Calculated properties

crystal & space group & system & theory & remark & result \\
\hline
CrAlSe3 & Cmc21 & Cr_i (q = 0) center, 30-atom cell & HSE06 & - & calculated gap between filled and empty levels 0.250 eV; net spin moment of the cell 24 μB; largest spin moment on one atom 3.771 μB \\
Bi10Se3 & R-3m & P_Se center (3-fold site), 1 in 12 & r2SCAN+D3(BJ)-ATM & - & calculated gap between filled and empty levels 0.000 eV \\
SnTaO3 & C2 & Ga substituting for Sn (site 2 of 2), 1 in 6 & HSE06 & - & calculated gap between filled and empty levels 0.000 eV \\
chalcopyrite copper indium sulfide & - & Nb_In center, 1 in 8 & PBEsol & - & calculated gap between filled and empty levels 0.000 eV \\
SnGe14Si & R3m & - & GFN1-xTB (tight binding) & - & calculated gap between filled and empty levels 0.000 eV \\
Cs2RbFeF6 & Fm-3m & - & PBEsol & - & calculated gap between filled and empty levels 1.503 eV \\
RbAuS2O8 & P-1 & - & EV93 & - & calculated gap between filled and empty levels 2.144 eV \\
Hg4SSeTe2 & I-42m & neutral Hg vacancy, 32-atom cell & PBEsol & - & calculated gap between filled and empty levels 0.000 eV \\
antifluorite magnesium silicide & - & - & AM05 & - & calculated gap between filled and empty levels 0.104 eV \\
Cs2MgPb & Cmcm & v_Pb (q = 0) center, 32-atom cell & r2SCAN+rVV10 & doubtful: the moment doesn't fit the electron count, so bands are partly filled on this k-mesh & calculated gap between filled and empty levels 0.000 eV \\
Hg3ZnSeTe3 & R3m & Bi substituting for Te (next to 4 Hg), 1 in 12 & revPBE0 & - & calculated gap between filled and empty levels 0.000 eV \\
Bi8Te3 & R-3m & Sn_Bi center (site 1 of 4), 12.5% Sn & LDA & - & calculated gap between filled and empty levels 0.000 eV \\
A-type Y2O3 & P-3m1 & N substituting for O (6-fold site), 1 in 18 & HISS & - & calculated gap between filled and empty levels 3.075 eV; net spin moment of the cell 1 μB \\
Sc3IrO6 & R-3 & v_Ir (q = 0) center (site 1 of 2), 40-atom cell & DD-RSH-CAM & - & calculated gap between filled and empty levels 2.668 eV; net spin moment of the cell 1 μB; largest spin moment on one atom 0.808 μB \\
In8As3Sb5 & R3m & v_Sb (q = 0) center (site 4 of 5), 48-atom cell & OFR2 & - & calculated gap between filled and empty levels 0.000 eV \\
MgZrTiO5 & Cm & neutral Zr vacancy (site 2 of 2), 48-atom cell & DD-r2SCANH & - & calculated gap between filled and empty levels 3.526 eV; net spin moment of the cell 4 μB; largest spin moment on one atom 0.776 μB \\
SbTe & P-3m1 & Ti_Sb center (site 3 of 3), 1 in 18 & rVV10 & - & calculated gap between filled and empty levels 0.000 eV \\
In4P3Sb & P1 & neutral P vacancy (site 1 of 3), 32-atom cell & r2SCAN+rVV10 & doubtful: the moment doesn't fit the electron count, so bands are partly filled on this k-mesh & calculated gap between filled and empty levels 0.000 eV \\
Ti2Si5C7 & R3m & P substituting for Si (site 2 of 5), 5% P & TASK & - & calculated gap between filled and empty levels 0.000 eV \\
CuGa2AsSe2 & I-4m2 & Sn_As center, 1 in 9 & LDA & - & calculated gap between filled and empty levels 0.000 eV \\
wurtzite InN & P63mc & - & optB88-vdW & - & calculated gap between filled and empty levels 0.000 eV \\
MgRhF6 & R-3 & - & HSEsol & - & calculated gap between filled and empty levels 2.055 eV; largest spin moment on one atom 0.783 μB \\
BaGaAl & P4/nmm & - & HSE06 & - & calculated gap between filled and empty levels 0.000 eV \\
stannite Cu2HgSiTe4 & I-42m & Ti substituting for Hg, 1 in 4 & HSE06 & - & calculated gap between filled and empty levels 0.662 eV; net spin moment of the cell 2 μB; largest spin moment on one atom 1.577 μB \\